DFT results

Within rev-vdW-DF2, Sc in place of one Nb atom 2.2 Å below the Nb(110) surface (remark: this method missed its lab check on pure metals) is found to have a substitution energy (Sc taken from solid Sc, Nb returned to solid Nb) of 0.64 eV and a segregation energy (from the like site 4.6 Å deep, negative if this site is favored) of 0.04 eV.
Within BEEF-vdW on rescaled rev-vdW-DF2 geometries, substitutional Pd at a site 4.7 Å below the Al(111) surface (remark: the same calculation in rev-vdW-DF2 missed its lab check on pure metals) is found to have a substitution energy (Pd taken from solid Pd, Al returned to solid Al) of -1.40 eV.
Within RPBE on rescaled rev-vdW-DF2 geometries, a single Nb-for-Al substitution in the surface plane of NiAl(110) with mixed Al/Ni termination (remark: the same calculation in rev-vdW-DF2 missed its lab check on pure metals) is found to have a substitution energy (Nb taken from solid Nb, Al returned to solid Al) of 1.33 eV and a segregation energy (from the like site 4.2 Å deep, negative if this site is favored) of -0.10 eV.
Within RPBE on rescaled rev-vdW-DF2 geometries, the Si/Ti-terminated (131) surface of C54-structured TiSi2 containing one Sb-on-Si point defect at a depth of 0.5 Å (a < b < c setting) (remark: the same calculation in rev-vdW-DF2 missed its lab check on pure metals) is found to have a substitution energy (Sb taken from gaseous SbH3 minus 3/2 H2, Si returned to solid Si) of -0.86 eV and a segregation energy (from the like site 4.6 Å deep, negative if this site is favored) of -0.98 eV.
Si/Ti-terminated TiSi(210) with one Si atom 3.4 Å below the surface replaced by In (a > c > b) was studied in BEEF-vdW on rescaled rev-vdW-DF2 geometries (remark: the same calculation in rev-vdW-DF2 missed its lab check on pure metals), where its substitution energy (In taken from gaseous InH3 minus 3/2 H2, Si returned to solid Si) equals 0.67 eV and its segregation energy (from the like site 5.0 Å deep, negative if this site is favored) equals 0.14 eV.
Within rev-vdW-DF2, a single Hf-for-Si substitution 3.8 Å under the mixed Co–Si termination of CoSi2(110) (remark: this method missed its lab check on pure metals) is found to have a substitution energy (Hf taken from solid Hf, Si returned to solid Si) of 0.29 eV.
Within BEEF-vdW on rescaled rev-vdW-DF2 geometries, Nb_Si in IrSi(011) (Si termination, depth 2.7 Å) (indexed with b < a < c) (remark: the same calculation in rev-vdW-DF2 missed its lab check on pure metals; a whole plane shifted sideways, so it may depend on the slab's size) is found to have a substitution energy (Nb taken from solid Nb, Si returned to solid Si) of 0.84 eV.
TiN(100) with one N at 2.1 Å depth replaced by Zn was studied in rev-vdW-DF2 (remark: this method missed its lab check on pure metals), where its substitution energy (Zn taken from solid Zn, N returned to gaseous NH3 minus 3/2 H2) equals 6.29 eV and its segregation energy (from the like site 4.3 Å deep, negative if this site is favored) equals -0.11 eV.